Calculated properties

Na3MoO4 [Pmn21], temperature: 300 by Boltzmann equation in the hybrid HSE06 → mean width of the phonons, as a share of their frequency, at 300 K by the Boltzmann equation in HSE06 2.90 %, share of the lattice thermal conductivity that is tunnelling between modes at 300 K by the Boltzmann equation in HSE06 10.97 %
tetragonal InAlSe2 [I4/mcm, tetragonal], temperature: 300 by Boltzmann equation in the hybrid HSE06 → mean width of the phonons, as a share of their frequency, at 300 K by the Boltzmann equation in HSE06 7.54 %, share of the lattice thermal conductivity that is tunnelling between modes at 300 K by the Boltzmann equation in HSE06 10.97 %
tetragonal Cd2AsI [I-42d, tetragonal], temperature: 300 by Boltzmann equation in the hybrid HSE06 → mean width of the phonons, as a share of their frequency, at 300 K by the Boltzmann equation in HSE06 10.80 %
alpha-Cu3V2O8 [P-1, triclinic], temperature: 300 by Boltzmann equation in the hybrid HSE06 → mean width of the phonons, as a share of their frequency, at 300 K by the Boltzmann equation in HSE06 1.80 %, share of the lattice thermal conductivity that is tunnelling between modes at 300 K by the Boltzmann equation in HSE06 5.00 %
monoclinic Cs2Zn3F8 [C2/m, monoclinic] by Boltzmann equation in the hybrid HSE06 → mean width of the phonons, as a share of their frequency, at 300 K by the Boltzmann equation in HSE06 15.21 %
rhombohedral Ba2CrNbO6 [R-3m, rhombohedral], temperature: 300 by Boltzmann equation in the hybrid HSE06 → mean width of the phonons, as a share of their frequency, at 300 K by the Boltzmann equation in HSE06 2.26 %, share of the lattice thermal conductivity that is tunnelling between modes at 300 K by the Boltzmann equation in HSE06 14.27 %
monoclinic MnB2O4 [P2_1/c, monoclinic], temperature: 300 by Boltzmann equation in the hybrid HSE06 → mean width of the phonons, as a share of their frequency, at 300 K by the Boltzmann equation in HSE06 1.95 %, share of the lattice thermal conductivity that is tunnelling between modes at 300 K by the Boltzmann equation in HSE06 30.93 %
Ag2HgGeTe3Se [Cm], temperature: 300 by Boltzmann equation in the hybrid HSE06 → mean width of the phonons, as a share of their frequency, at 300 K by the Boltzmann equation in HSE06 7.46 %, share of the lattice thermal conductivity that is tunnelling between modes at 300 K by the Boltzmann equation in HSE06 19.93 %
triclinic BiMg2MnO6 [P1, triclinic], temperature: 300 by Boltzmann equation in the hybrid HSE06 → mean width of the phonons, as a share of their frequency, at 300 K by the Boltzmann equation in HSE06 1.50 %, share of the lattice thermal conductivity that is tunnelling between modes at 300 K by the Boltzmann equation in HSE06 4.00 %
cubic CaCu3O4 [Pm-3n, cubic], temperature: 300 by Boltzmann equation in the hybrid HSE06 → mean width of the phonons, as a share of their frequency, at 300 K by the Boltzmann equation in HSE06 1.30 %
monoclinic CrZrO4 [C2/c, monoclinic], temperature: 300 by Boltzmann equation in the hybrid HSE06 → mean width of the phonons, as a share of their frequency, at 300 K by the Boltzmann equation in HSE06 2.51 %, share of the lattice thermal conductivity that is tunnelling between modes at 300 K by the Boltzmann equation in HSE06 9.47 %
tetragonal CuCrTeO6 [P4_2nm, tetragonal], temperature: 300 by Boltzmann equation in the hybrid HSE06 → mean width of the phonons, as a share of their frequency, at 300 K by the Boltzmann equation in HSE06 0.69 %, share of the lattice thermal conductivity that is tunnelling between modes at 300 K by the Boltzmann equation in HSE06 1.09 %
BaAg2GeS4 [I222], temperature: 300 by Boltzmann equation in the hybrid HSE06 → mean width of the phonons, as a share of their frequency, at 300 K by the Boltzmann equation in HSE06 8.29 %
rhombohedral MgNi4O8 [R-3m, rhombohedral], temperature: 300 by Boltzmann equation in the hybrid HSE06 → mean width of the phonons, as a share of their frequency, at 300 K by the Boltzmann equation in HSE06 0.70 %, share of the lattice thermal conductivity that is tunnelling between modes at 300 K by the Boltzmann equation in HSE06 1.00 %
Rb2GeS3 [C2/m] by Boltzmann equation in the hybrid HSE06 → mean width of the phonons, as a share of their frequency, at 300 K by the Boltzmann equation in HSE06 8.36 %
tetragonal Sr4Bi2O [I4mm, tetragonal], temperature: 300 by Boltzmann equation in the hybrid HSE06 → mean width of the phonons, as a share of their frequency, at 300 K by the Boltzmann equation in HSE06 8.16 %